Simulation summary

[HSE06] Pb2ZrTiO6(010) surface (Cm, No. 8), top layer half a plane of O, then Pb2ZrTiO2, from the bulk band edges: ionisation energy = 6.74 eV
[r2SCAN] BiTaO4 (P-1), (01-1) surface, ending in O over O and TaO, from the bulk band edges: ionisation energy = 8.08 eV
[r2SCAN] Ag2AlBO4(123) surface (I-4, No. 82), top layer O (out of AgO), then O, BO, Al and Ag, from the bulk band edges: ionisation energy = 6.52 eV
[r2SCAN] RuSi2(100) surface (Cmce, No. 64), top layer Ru, then 4 Si, from the bulk band edges: ionisation energy = 4.23 eV
[r2SCAN] BaRu2O6 (P-31m), (11-20) surface, ending in 2 O over O, from the bulk band edges: ionisation energy = 5.50 eV
[r²SCAN+rVV10] C28H24CoN4O10(101) surface (P-1, No. 2), top layer HO (out of CH2O), then C (out of C2ON), N (out of H2ON), H (out of H3O), C and CH2, from the bulk band edges: ionisation energy = 4.62 eV
[HSE06] KSb2(PO4)(SO4)2(001) surface (P-1, No. 2), top layer O, then S, 2 O, O and K, from the bulk band edges: ionisation energy = 9.24 eV
[HSE06] BaLaAlO4(011) surface (P212121, No. 19), top layer half a plane of O, then O, from the bulk band edges: ionisation energy = 5.67 eV
[HSE06] Ca4SiN4(10-1) surface (P21/c, No. 14), top layer Ca, then Ca and 2 N, from the bulk band edges: ionisation energy = 3.01 eV
[HSE06] Sr5Sn2P6 (Pbam), (110) surface, ending in Sr over P, Sr and SnP2, from the bulk band edges: ionisation energy = 2.14 eV
[HSE06] Eu2W3O12 (C2/c), (001) surface, ending in O over WO, from the bulk band edges: ionisation energy = 8.52 eV
[HSE06] half-Heusler YPdSb (F-43m), (111) surface, ending in half a plane of Y over Pd, from the bulk band edges: ionisation energy = 2.14 eV
[r2SCAN] Ti2Pt2GaSb(101) surface (I-42d, No. 122), top layer half a plane of Pt, then TiSb, Pt and TiGa, from the bulk band edges: ionisation energy = 4.59 eV
[HSE06] RuGa2(001) surface (Fddd, No. 70), top layer RuGa2, then RuGa2, from the bulk band edges: ionisation energy = 4.01 eV
[r²SCAN+rVV10] C16H12CoN6S2 (C2/c), (110) surface, ending in S over H and CH2, from the bulk band edges: ionisation energy = 5.42 eV
[HSE06] SrAl4O7(001) surface (C2/c, No. 15), top layer O, then O and O, from the bulk band edges: ionisation energy = 7.15 eV
[HSE06] BaPdF4(001) surface (I4/mcm, No. 140), top layer half a plane of Pd, then 2 F, from the bulk band edges: ionisation energy = 8.33 eV
[r²SCAN+U] Ca3Mn2O7(110) surface (Cmc21, No. 36), top layer O (out of CaO), then Ca (out of CaO) and O, from the bulk band edges: ionisation energy = 6.10 eV
[r2SCAN] Ba4ZrO6 (R-3c), (10-11) surface, ending in O over 2 Ba, from the bulk band edges: ionisation energy = 3.31 eV
[HSE06] AgCuIn2Se4 (I-4), (001) surface, ending in half a plane of Se over CuIn, from the bulk band edges: ionisation energy = 5.17 eV
[HSE06] Ag2RuO2F4(20-1) surface (C2/m, No. 12), top layer 2 F, then Ag, from the bulk band edges: ionisation energy = 8.39 eV
[r2SCAN] CaAl9ZrO15(BO3) (P63/m, No. 176), (11-20)-oriented surface, top layer half a plane of Ca2Zr2B2, then O, from the bulk band edges: ionisation energy = 6.59 eV
[HSE06] CH5B9Br5Cs(100) surface (P4/nmm, No. 129), top layer H, then 2 Br and B, from the bulk band edges: ionisation energy = 7.32 eV
[HSE06] ZnBeSe2(110) surface (Pna21, No. 33), top layer Se, then Be, from the bulk band edges: ionisation energy = 6.33 eV
[r2SCAN] Zr3(AsO4)4(O2)2 (P-1), (010) surface, ending in O over O and O, from the bulk band edges: ionisation energy = 8.65 eV
[r2SCAN] Ag3HfF7 (Cm), (010) surface, ending in AgF over F, from the bulk band edges: ionisation energy = 6.62 eV
[r²SCAN+U] Cs3MnO3(001) surface (P-1, No. 2), top layer O, then Cs, from the bulk band edges (remark: The ionisation energy lies outside the usual range, so it may be wrong): ionisation energy = 1.59 eV
[r2SCAN] SrHfO3(001) surface (Cmcm, No. 63), top layer O, then Hf2O2, from the bulk band edges: ionisation energy = 5.97 eV
[r²SCAN+U] NiC2O4 (P21/c), (001) surface, ending in O over O and C, from the bulk band edges: ionisation energy = 8.04 eV
[HSE06] Ba2BiAlS5(011) surface (Pnma, No. 62), top layer BaS, then BiS2, from the bulk band edges: ionisation energy = 5.40 eV
[r2SCAN] Cu2Ga2SeS3(001) surface (C2, No. 5), top layer S, then Ga, from the bulk band edges: ionisation energy = 5.41 eV
[r2SCAN] Ba2ReO5(100) surface (Pnma, No. 62), top layer BaO2 (out of BaReO2), then O, Re (out of BaReO2) and BaO, from the bulk band edges: ionisation energy = 2.39 eV